At the HSE06@PBE level, cubic CsSnBr3 [Pm-3m] shows a calculated band gap Eg of 0.66 eV.

At the DFT (LDA) level, CdZnSn2O6 [R3] shows a calculated band gap Eg of 1.21 eV.